* amorphous Al2O3 with 7.2 OH/nm², reaction PhCOOH → C7H5O2* + H* (by O-H scission; PhCOOH = benzoic acid), 1.11 nm² supercell: rev-vdW-DF2//r2SCAN+rVV10 (remark: r2SCAN+rVV10 missed its lab check on barriers; one patch of a glass that a learned potential made; other bonds change too; the slab has a lower form) energy of the transition state with respect to the separated reactants -1.18 eV
* amorphous In-Ga-Zn oxide (In:Ga:Zn = 1:1:2), In atom (with a share of the trapped electrons; neighbours O at 2.16, 2.19 and 2.20 Å; nearest metal Zn at 2.75 Å; 3.31 Å from the defect) at interstitial H (charge -1; as a hydroxyl; nearest metals Zn at 2.4 Å, Zn at 2.5 Å, Zn at 2.6 Å, In at 2.8 Å and Zn at 3.1 Å): HSE06 ΔSCF on r2SCAN geometries (remark: not checked against measurements; a learned potential made the glass; it may ionize in a larger cell; metals trap two of the electrons, and in HSE06 such forms are almost never as stable as charge +1; without the cell's charged background, about 0.2 eV higher per unit of positive charge) In 3d chemical shift in binding energy, referenced to the average of all In sites in the defect-free film -1.14 eV
* the gas-phase dissociative electron attachment e⁻ + As2H4 → AsH2⁻ + AsH2, parent molecule: diarsane: PBE0-D3(BJ)//ωB97X-D3(BJ) (remark: not checked against measurements) thermochemical threshold Eth(0 K) 0.91 eV
* HfRh3B (space group Pm-3m): r²SCAN a-axis lattice constant 4.096 angstrom
* In-Ga-Zn oxide (amorphous, 4:2:3 metal atomic ratio), O atom (bonded to 1 In and 3 Zn; 2.83 Å from the defect) at an O vacancy (charge 0; the missing O was bonded to 1 In, 1 Ga and 1 Zn; nearest metals Ga at 1.5 Å, In at 1.7 Å, Zn at 2.3 Å, In at 3.2 Å and Zn at 3.4 Å): r²SCAN (remark: not checked against measurements; a learned potential made the glass; with the core hole its sign may differ) O 1s binding energy shift without final-state effects, relative to the O average in the defect-free film 0.16 eV, initial-state chemical shift of the O 1s XPS binding energy from the same atom's defect-free value 0.31 eV
* Ti2AlC (space group P6_3/mmc), V_Al–H complex, H coordinated by 3 Ti: RPBE on rescaled r2SCAN geometries (remark: not checked against measurements) ZPE-uncorrected E_bind(H_i–vacancy) with attraction taken as positive 0.65 eV, vacancy trap binding energy for the hydrogen interstitial (attraction positive, r2SCAN ZPVE included) 0.69 eV
* NH2/OH/NH-terminated amorphous Si2N2O (1.7, 3.4 and 3.4 groups/nm², respectively), reaction C3H9OSi* + H* → C3H10OSi at a full inhibitor layer of (dimethylamino)trimethylsilane (bound by SiMe3(NMe2) + H* → SiC3H9* + C2H7N; 2.5 per nm²), 1.18 nm² supercell: optB88-vdW//r2SCAN+rVV10 (remark: r2SCAN+rVV10 missed its lab check on layers' densities and losses; its edge-sharing tetrahedra may be unusually reactive; one patch of a glass that a learned potential made; the slab has a lower form) reaction energy to the separated products 3.94 eV
* bare W(110), reaction MoOF4 → MoF4* + O* at a full inhibitor layer of aniline (bound by aniline → C6H6N* + ½ H2; 2.0 per nm²), 1.48 nm² cell: r2SCAN+rVV10 dTS(Mo–O), reacting atoms 2.27 angstrom, dTS(Mo–W), reacting atoms 2.53 angstrom, dTS(O–W), reacting atoms 2.04 angstrom
* gas-phase ion-pair formation e⁻ + PGMEA → CH3OCH2C(CH3)OC(O)CH3⁺ + H⁻ + e⁻, parent molecule: 1-methoxy-2-propyl acetate: PBE0-D3(BJ)//ωB97X-D3(BJ) (remark: not checked against measurements) thermochemical threshold Eth(0 K) 9.66 eV
* gas-phase reaction PH2Et → PH + C2H6: ωB97M-V//PBE0-D3(BJ) (remark: not checked against measurements) ΔH(298 K) of reaction 200.2 kJ mol⁻¹, Gibbs energy change on reaction at 298 K and 1 bar 160 kJ mol⁻¹, Gibbs energy change on reaction at 500 K and 1 bar 133 kJ mol⁻¹, Gibbs energy change on reaction at 700 K and 1 bar 106 kJ mol⁻¹
* 4H-SiC, oxygen atom occupying a carbon lattice site, 4H, C(h) site, q = 0, O off-center, defect density 1e20 cm⁻³, orientational average: HSE06 (partly with r2SCAN force constants) + T-matrix and Boltzmann transport (remark: the same calculation in r2SCAN missed its lab check; from a small supercell, whose images affect the defect strongly) thermal conductivity (lattice part, 200 K) 241 W/m-K, thermal conductivity (lattice part, 400 K) 125 W/m-K, thermal conductivity (lattice part, 600 K) 89.8 W/m-K
* three-coordinated Si dangling-bond site (all three neighbours O) near the interface of SiO2 on a Si(001) substrate, interface model 3, distance from interface 2 into the amorphous SiO2: 3.6 Å: TASK (remark: one site in one model; the same calculation in HSE06 missed its lab check) effective correlation energy U_eff at charge state 0 2.09 eV
* alpha-quartz SiO2, bismuth atom occupying a silicon lattice site, spin-polarized, total moment 1 μB at charge state 0 and 0 μB at charge state -1: HISS (remark: one vibration describes it poorly; such values missed their lab check) Huang–Rhys factor in charge state 0, starting from the geometry of charge state -1 47, effective phonon energy ħΩ in charge state 0, along the 0/-1 configuration coordinate 26 meV, Huang–Rhys factor in charge state -1, starting from the geometry of charge state 0 42, effective phonon energy ħΩ in charge state -1, along the 0/-1 configuration coordinate 30 meV, emission linewidth at 0 K for hole capture by the -1 charge state 0.50 eV
* amorphous indium zinc oxide (In:Zn = 2:1 in atomic ratio) with interstitial hydrogen, site average: HSE06 (relaxed in HSE06) (remark: a learned potential made the glass; probably too shallow; leaves out levels buried in the valence band, so may be too shallow; some of its traps are shallow in r2SCAN, and may ionise in a larger cell) ε_occ(H) − E_CBM, q = -1 -1.62 eV
* gas-phase ion-pair formation e⁻ + Ir(EtCp)(C2H4)2 → Ir(EtCp)(C2H4)⁻ + C2H4⁺ + e⁻: r2SCAN-D4//ωB97X-D3(BJ) (remark: not checked against measurements) thermochemical threshold Eth(0 K) 11.46 eV
* gaseous Sc(N(CH3)2)3, partial pressure 10 Pa in 100 Pa of N2: unimolecular rate theory on ωB97M-V//PBE0-D3(BJ) (remark: this method missed its lab check on main-group rates; the vapour is mostly oligomers, which may decompose faster; faster routes may be missing) log10 of the upper-bound overall rate of one-step unimolecular decomposition through the monomer in s⁻¹ at 100 °C -18.3, log10 of the upper-bound overall rate of one-step unimolecular decomposition through the monomer in s⁻¹ at 200 °C -8.9, log10 of the upper-bound overall rate of one-step unimolecular decomposition through the monomer in s⁻¹ at 300 °C -2.8, log10 of the upper-bound overall rate of one-step unimolecular decomposition through the monomer in s⁻¹ at 400 °C 1.4, temperature at which an upper bound on the total one-step unimolecular decomposition rate by way of monomers reaches 0.01 s⁻¹ 315 °C
* gas-phase reaction AlH2(NHtBu) → AlH + tBuNH2: ωB97M-V//PBE0-D3(BJ) (remark: not checked against measurements) single-step enthalpy barrier at 298 K 286.2 kJ mol⁻¹, one-step free-energy barrier, ΔG‡, at T = 298 K and p = 1 bar 285 kJ mol⁻¹, one-step free-energy barrier, ΔG‡, at T = 500 K and p = 1 bar 284 kJ mol⁻¹, one-step free-energy barrier, ΔG‡, at T = 700 K and p = 1 bar 284 kJ mol⁻¹
* bare C54-TiSi2(001) slab, HfCl4 adsorbed on a full inhibitor layer of acetylacetone (enol) (bound by Hacac → C5H7O2* + H*; 2.6 per nm²), less one molecule per cell,, 1.57 nm² slab cell, gas phase at 10 Pa: transition-state theory on r2SCAN+rVV10 (remark: not checked against measurements; the slab has a lower form; with estimated vibrations) base-10 logarithm of the equilibrium fractional coverage of the intact adsorbate at 250 °C, without reactions 0.0
* cubic rocksalt (B1) AlN with zinc and zirconium substituting 4.17% and 4.17% of the cations, respectively, no applied stress, one SQS realization with cell contents Al44Zn2Zr2N48: r2SCAN+rVV10 V/N_cation 17.01 Å3
* gaseous Mo(NH3)⁻, sextet, anion of: amminemolybdenum: r2SCAN-D4//ωB97X-D3(BJ) (remark: the ion is at best metastable) electronic energy of the octet relative to the sextet 0.21 eV
* O vacancy close to the o-Hf0.5Zr0.5O2(100)/a-SiO2 heterointerface, distance from interface 2 into o-Hf0.5Zr0.5O2: 4.5 Å, site bonded to 1 hafnium and 2 zirconium atoms: HSE06 (remark: one site in one model; this method missed its lab check) isotropic hyperfine coupling constant A_iso of the 91Zr nucleus with the most spin density, charge state +1 -151.1 MHz
* a-InGaZnO4 cooled at a rate of 3 × 10¹² K/s, Ga atom (bonded to 4 O; 3.27 Å from the defect) at an O vacancy holding one H (charge +1; as H on metal; the missing O was bonded to 2 Ga and 1 Zn; nearest metals Ga at 1.8 Å, Ga at 2.0 Å, Zn at 2.7 Å, Zn at 2.9 Å and Zn at 3.2 Å): HSE06 on r2SCAN geometries (remark: such values missed their lab check; a learned potential made the glass) ⁷¹Ga quadrupolar coupling constant C_Q 15.3 MHz
* aqueous cleavage of the Si-O bond of Si(OSi(OH)3)2F-OSi(OH)3 (a cluster model of SiO2) by water, 3 additional explicit water molecules, pure water, associative mechanism: LC-ωPBE-D3(BJ)/SMD//B3LYP-D4 (remark: this method missed its lab check; in ωB97M-V/SMD it lies below a neighboring minimum, so is no barrier from that side) Gibbs free energy change at 25 °C from the separated reactants to transition state 1 (Si-O bond-forming step) 45.2 kJ mol⁻¹
* erbium-doped HfO2 in the polar Pca2_1 phase, Er on 6.25% of cation sites with compensating V_O on 1.56% of O sites, (111) film, -2% biaxial strain, Hf30Er2O63 SQS cell, single domain, axis 1 = long axis, axis 3 ∥ P (fluorite reference): LDA (remark: not checked against measurements) elastic constant C11 445 GPa, elastic constant C22 414 GPa, elastic constant C33 398 GPa, elastic constant C23 148 GPa, elastic constant C13 159 GPa, elastic constant C12 196 GPa
* wurtzite AlN co-doped with B (4.17% of cation sites) and Lu (4.17% of cation sites), no applied stress, one SQS realization with cell contents Al44B2Lu2N48: r²SCAN ε⊥^S (static, E ⊥ c) 8.35, ε33^S (static) 9.61
* gaseous Sb(NH2), name: amidoantimony: ωB97M-V without VV10//ωB97X-D3(BJ) (remark: a ground state's spin is unsure) electric dipole moment 1.01 D
* clean (0001) facet of Ru, reaction Hf(OtBu)4 → C16H35HfO4* + H* (by C-H scission; Hf(OtBu)4 = tetrakis(tert-butoxo)hafnium) at a full inhibitor layer of 3-hexyne (bound by hexyne → C6H9* + ½ H2; 3.2 per nm²), less one molecule per cell,, 1.57 nm² slab cell, gas phase at 10 Pa: transition-state theory on rev-vdW-DF2//r2SCAN+rVV10 (remark: not checked against measurements; assumes that the H is carried off; with estimated vibrations) log10(r_net / s⁻¹) per site at 150 °C, competing reactions neglected -14.4, log10(r_net / s⁻¹) per site at 250 °C, competing reactions neglected -12.8, log10(r_net / s⁻¹) per site at 350 °C, competing reactions neglected -11.6
* potassium–iodine neutral-atom pair in isolation, head-on impact, CM-frame energies, lowest electronic state obtained: scalar-relativistic CCSD(T) (remark: not checked against measurements) internuclear separation at closest approach for E = 1000 eV 0.606 angstrom, internuclear separation at closest approach for E = 3000 eV 0.4114 angstrom
* a-ZrO2-coated a-Al2O3, Zr atom (bonded to 5 O at 1.97 to 2.29 Å; 2.1 Å from the defect's centre; 0.4 Å into the amorphous ZrO2 from the interface) at an O vacancy (charge 0; 0.3 Å into the amorphous Al2O3 from the interface) in a stack: HSE06 ΔSCF (remark: atoms' shifts narrowly missed their lab check; one small model of the interface) ΔBE(Zr 3d) vs. the interior mean of defect-free amorphous ZrO2 -0.93 eV
* (110)-oriented silicon with hydrogen surface termination outside the reaction site, band of the Si-H stretch of SiH bonded to three Si (one mode per cell) at the reacting site before the step SiH2Cl* → SiH* + HCl(g) (at two bonded surface atoms (Ge-SiH2Cl and Ge-H)), cell area 1.3 nm²: r2SCAN+rVV10 average length of the bonds undergoing the stretching vibration 1.497 angstrom, k∥ (Cartesian, interatomic, along the bond) 15.5 eV/Å²
* BHN(C(CH3)(NCH(CH3)2))(CH(CH3)2)* → iPr-amd* + BH* on Co(0001), iPr-amd: N,N'-diisopropylacetamidinate: harmonic transition-state theory on rev-vdW-DF2 (remark: this method missed its lab check on barriers) 200 °C forward rate constant, log10(k/s⁻¹) 0.4, 300 °C forward rate constant, log10(k/s⁻¹) 2.6, 400 °C forward rate constant, log10(k/s⁻¹) 4.1, log10 of the reverse rate constant in s⁻¹ at 300 °C, per site at unit coverages 8.0
* layered hexagonal phase of ZnO containing lithium at 4.17% and gallium at 4.17% of the cation sites, constrained to stay flat, no applied stress, one SQS realization with cell contents Zn44Li2Ga2O48: r2SCAN+rVV10 (remark: not checked against measurements) ΔE vs. wurtzite (B4) 96.5 meV per formula unit